First-principles data

Crystal, Symmetry, System, Theory, Result, measured
hexagonal CePd₂Zn₃, #191, -, MACE-MPA-0 (machine-learned potential), volume 18.0 Å³/atom, -
monoclinic TaPtGe, #11, -, HSE, density of states within about 0.2 eV of the Fermi level 0.276 states/eV per atom; shear modulus (Hill average) 82.95 GPa; Young's modulus (Hill average) 218.8 GPa; Poisson's ratio (Hill average) 0.319; longitudinal speed of sound in a polycrystal 4.493 km/s; transverse speed of sound in a polycrystal 2.317 km/s, -
monoclinic C₁₀H₆In₂F₄N₄, #12, -, HSE06+BSE, binding energy of the lowest direct exciton 1.263 eV; energy of the lowest bright exciton 3.203 eV; refractive index at 589 nm with excitons 1.815, -
NaAlSiO4, I-4, on the lattice of AgAlSiO4, GGA-PBEsol, elastic constant C33 93.89 GPa; elastic constant C44 38.01 GPa; Poisson's ratio (Hill average) 0.262; longitudinal speed of sound in a polycrystal 6.460 km/s; transverse speed of sound in a polycrystal 3.671 km/s; elastic Debye temperature 511.1 K, "unstrained NaAlSiO4 (nepheline, P63): Poisson's ratio = 0.24 (natural mineral, Southeast Tuva)"